Simulation summary

1. Ca single atom on free-standing 1H-phase MoS₂ monolayer with one Nb dopant occupying one Mo site: r2SCAN+rVV10 (remark: not checked against measurements) barrier to pass through the sheet from where it lands 7.91 eV
2. gaseous CF3OH, name: trifluoromethanol: binary-encounter-Bethe (BEB) theory on G0W0 levels//ωB97X-D3(BJ) (remark: not checked against measurements) total electron-impact ionization cross section at 200 eV 6.23 Å², total electron-impact ionization cross section at 500 eV 4.16 Å², total electron-impact ionization cross section at 1000 eV 2.66 Å²
3. the reaction Ru(Me-amd)2(CO)2* → Ru(CH3NC(CH3)NCH2)(Me-amd)(CO)2* + H* on Ru(0001) precovered with 5.7 NH per nm², 1.59 nm² cell, Me-amd: N,N'-dimethylacetamidinate: harmonic transition-state theory on RPBE//rev-vdW-DF2 (remark: may be too fast, as any rise to the separated fragments isn't counted) log10 of the reaction probability per collision from the gas (300 °C, if the layer doesn't block it) -24.9
4. the reaction SiH3N(C(CH3)(NCH(CH3)2))(CH(CH3)2)* → iPr-amd* + SiH3* on Ni/Si-terminated NiSi(010) (axes b < a < c), iPr-amd: N,N'-diisopropylacetamidinate: harmonic transition-state theory on r2SCAN+rVV10//rev-vdW-DF2 (remark: the same calculation in rev-vdW-DF2 missed its lab check on barriers; a lower, chelated state may have been missed; the surface itself rearranges; the barrier may be too low, as DFT didn't follow the whole path) log10 of the forward rate constant in s⁻¹ (200 °C) 3.5, log10 of the forward rate constant in s⁻¹ (300 °C) 5.4, log10 of the forward rate constant in s⁻¹ (400 °C) 6.7
5. Si–C bond scission in Si(OH)₃-CH₃, a molecular model of low-k organosilicate glass, via acidic hydrolysis with H₃O⁺ in water, 2 further explicit waters, etchant at 1 mol/L, dissociative path: DLPNO-CCSD(T)/CBS//B3LYP-D4 plus ωB97M-V/SMD solvation (remark: this method missed its lab check; the change with temperature is unreliable; probably too high, as the hydronium must stay beside the bond) log10 of the Eyring rate per bond in s⁻¹ (80 °C, 1 mol/L of etchant) -13.8, log10 of the Eyring rate per bond in s⁻¹ (160 °C, 1 mol/L of etchant) -10.3
6. monoclinic ZrO₂ in P2₁/c, monoclinic, Ta_Zr-Sc_Zr pair, charge +1, spin 1/2, about C1 symmetry, nucleus: O with 1 Sc at 2.14 Å and 2 Zr at 2.20 to 2.26 Å, with the most spin: r2SCAN on HSE06 geometries (remark: in a test radical the isotropic part was over 25% off the all-electron value) isotropic ¹⁷O hyperfine coupling a -82.8 MHz, axial ¹⁷O hyperfine coupling b (A∥ = a + 2b) -107 MHz
7. Rh in Fm-3m, cubic, [001] step on the (110) surface, unreconstructed, one layer high, from the vicinal (320) surface with terraces 6.7 Å wide: GGA-PBEsol (remark: the same calculation in r2SCAN+rVV10 missed its lab check) step formation energy per period 290 meV, step formation energy per length 76.8 meV/Å
8. adsorbate-free β-Ga₂O₃(010), Si atom (in C4H12NSi; bonded to N and 2 C, and to O of the surface) of reacted SiMe2(NMe2)2 (split into C4H12NSi (on Ga and O) and C2H6N (on Ga)), coverage 0.73 per nm²: r2SCAN+rVV10 (remark: the surface is metastable, as it has a lower form; other products may be lower) bond length Si-N 1.84 Å, bond length Si-C 1.87 Å, bond length Si-O (to the surface) 1.67 Å, height above the adsorbate-free surface's top heavy atom 1.6 Å
9. clean (100) facet of the cubic polymorph of TaN (distorted structure), Si atom (bonded to 4 O, and to N of the surface) of intact adsorbed Si(OEt)4, coverage 0.65 per nm²: RPBE ΔSCF on r2SCAN+rVV10 geometries (remark: not checked against measurements; the thin slab distorts; the surface is metastable, as it has a lower form; the slab is probably too thin, so it may be 0.4 eV off; the hole is probably overscreened in this small cell) core-level Si 2p3/2 binding-energy shift (relative to Si bonded to 4 O in gaseous Si(OEt)4, after adding the adsorbate-free surface's work function) -1.11 eV
10. As dangling bond (backed by two Ga and one In) with O in place of the As near the interface of Al2O3 on In0.5Ga0.5As(110), 1.0 Å into the In0.5Ga0.5As from interface 2, the lower (110) face of In0.5Ga0.5As against Al2O3: HSE06 hybrid DFT (remark: one site in one model; the defect moves or rebonds away from this site; this method missed its lab check) isotropic In-115 hyperfine coupling of the atom with the most spin (charge state -1) 2155.6 MHz
11. amorphous phase of In-Ga-Zn-O with 2:1:3 cation stoichiometry, Zn atom (bonded to 4 O; 3.85 Å from the defect) at an O vacancy holding two H (charge 0; as two H on metals; the missing O was bonded to 4 In; nearest metals In at 2.2 Å, In at 2.3 Å, In at 2.4 Å, In at 2.8 Å and Zn at 3.0 Å): HSE06 on r2SCAN geometries (remark: such values missed their lab check; a learned potential made the glass) quadrupole coupling C_Q of ⁶⁷Zn -14.7 MHz
12. 2H-WSe₂ (space group P63/mmc) with Ge replacing 2.08% of the Se atoms (6.7×10²⁰ cm⁻³), bulk layered crystal, periodic array of neutral dopants, at the undoped r2SCAN+rVV10 lattice, no spin-orbit coupling: r2SCAN on r2SCAN+rVV10 geometries (remark: not checked against measurements) theoretical band gap of the undoped host 1.136 eV, theoretical gap between the doped cell's filled and empty bands (at the sampled k-points) 0.455 eV
13. aqueous Ti-O scission with HF₂⁻ as the etching species (Ti(OH)₃-OTi(OH)₃ cluster for TiO₂), 6 further explicit waters, etchant at 1 mol/L, a path on which the metal first binds the new group: B3LYP-D4/C-PCM (remark: this method missed its lab check; a lower path may exist; the metal has fewer neighbors than in many solids, so may react far more easily than its film; the metal may hold too few waters; ωB97M-V's barriers on metals are below measured ones; forms with a further bridge, which can be much lower, were left out) Gibbs energy rise at 25 °C (between the two points that set ωB97M-V's barrier) 40.2 kJ/mol
14. Th diffusion along the coincidence interface of Ir(111) with N-terminated WC-type TaN(0001), matched at 16:13 surface cells, rotated by 13.9°, TaN strained by 2.7% and 2.7%: GGA-PBEsol (remark: the same calculation in r2SCAN missed its lab check; an idealized interface; may depend on the cell's width) activation energy including any defect formation (along [-101]) 3.86 eV, activation energy in the easiest direction minus the bulk's 0.47 eV, activation energy in the easiest direction minus the bulk's, plus the segregation energy -4.99 eV
15. α-cristobalite SiO2(101) with 4.9 single silanols per nm², band of the Si-O stretch of OH bonded to Ru and Si (one mode per cell) at the reacting site after the step O-Ru(EtCp)* + N2H4 → O-Ru(NHNH2)* + EtCpH (earlier: Ru(EtCp)(dmpd) binds at O-H and loses dmpd as Hdmpd; dmpd = 2,4-dimethylpentadienyl), 1.6 nm² cell: GGA-PBEsol (remark: not checked against measurements; the product may have lower forms) infrared intensity (per cell, field normal to the surface) 21 km/mol
16. the aqueous cleavage of the Ge-Si bond of GeH(SiH3)(OH)-SiH3 (a cluster model of SiGe) by acid hydrolysis with H3O⁺, 3 further explicit waters, etchant at 1 mol/L, an alternative to the lowest path found, dissociative path: LC-ωPBE-D3(BJ)/SMD//B3LYP-D4 (remark: this method missed its lab check; rough, as a constrained structure stands in for a saddle; probably too high, as the hydronium must stay beside the bond; ωB97M-V's barriers for Ge and SiGe are far above those from measured etch rates) Gibbs energy barrier at 25 °C (largest rise from the reactants or any minimum reached first) 205.5 kJ/mol
17. the reaction 28/5 CuAl(s) + [CuCl]4(g) → 16/15 Cu9Al4(s) + 4/3 AlCl3(s): rev-vdW-DF2 (remark: this method missed its lab check, putting depositions too far uphill) electronic reaction energy -6.67 eV, reaction free energy with each gas at 1 bar (200 °C) -5.39 eV, reaction free energy with each gas at 1 bar (300 °C) -5.14 eV, reaction free energy with each gas at 1 bar (400 °C) -4.90 eV
18. uncovered (110) surface of GeO₂ with the rutile structure, ordered monolayer of the sulfonic acid C6H6O3S (R-SO3H → RSO3* + H*, R = phenyl, H* on a surface anion), 3.74 molecules per nm², 2 per cell: optB88-vdW on rev-vdW-DF2 geometries (remark: this kind of calculation missed its lab check; sensitive to the slab's thickness; such changes were mostly too negative) change in work function on coating (the step in the vacuum level, with no band bending) -2.44 eV
19. an O dangling bond (backed by two Al) with F in place of the O near the interface of amorphous Al2O3 on monolayer MoS2, 1.7 Å into the amorphous Al2O3 from interface 1: HSE06+D3(BJ) (remark: one site in one model; shallow levels aren't counted) stable charge across the gap of monolayer MoS2 0.00 e
20. C-type Y₂O₃, Hᵢ-Ge_Y pair, charge +1, spin 1/2, on the Y site with 6 O at a mean 2.28 Å, about C1 symmetry, nucleus: O with 1 Ge at 1.85 Å and 3 Y at 2.33 to 2.54 Å, 1.85 Å from the atom with the most spin: r2SCAN on HSE06 geometries (remark: this charge is never the stable one; in a test radical the isotropic part was over 25% off the all-electron value) isotropic ¹⁷O hyperfine coupling a -71.5 MHz, axial ¹⁷O hyperfine coupling b (A∥ = a + 2b) -20.3 MHz
21. gaseous Si(NH2)(OMe)2, name: amidodimethoxosilicon: binary-encounter-Bethe (BEB) theory on G0W0 levels//ωB97X-D3(BJ) (remark: not checked against measurements) total electron-impact ionization cross section at 50 eV 14.3 Å², total electron-impact ionization cross section at 70 eV 15.4 Å², total electron-impact ionization cross section at 100 eV 15.2 Å², total electron-impact ionization cross section at 200 eV 12.3 Å², total electron-impact ionization cross section at 500 eV 7.33 Å², total electron-impact ionization cross section at 1000 eV 4.47 Å²
22. the reaction HCOOH* → COOH* + H* on Mo(321) precovered with 10.8 F per nm², 1.11 nm² cell: optB88-vdW//rev-vdW-DF2 (remark: the same calculation in rev-vdW-DF2 missed its lab check on clean surfaces' barriers; the layer rearranges into a higher form than its reference, and a lower one may exist) reverse activation barrier from the separately adsorbed products 0.67 eV
23. 4-atom Mg cluster on the bare GaN(10-10) surface, unreacted with the surface: HSE06+D3(BJ)//r2SCAN+rVV10 (remark: the same calculation in r2SCAN+rVV10 missed its lab check) energy of the heaped or upright form less the flat-lying form 0.19 eV
24. the reaction Ir(MeCp)(chd)* → Ir(MeCp)* + chd* on Ir(111) precovered with 5.6 CO per nm², 1.61 nm² cell, chd: 1,3-cyclohexadiene: harmonic transition-state theory on RPBE//rev-vdW-DF2 (remark: includes a transfer of charge that depends on the cell, and is probably overstated; DFT didn't follow the whole path; may be too fast, as any rise to the separated fragments isn't counted; the reactant is unbound in this method, so this means little) log10 of the forward rate constant in s⁻¹ (200 °C) -8.1, log10 of the forward rate constant in s⁻¹ (300 °C) -4.6, log10 of the forward rate constant in s⁻¹ (400 °C) -2.1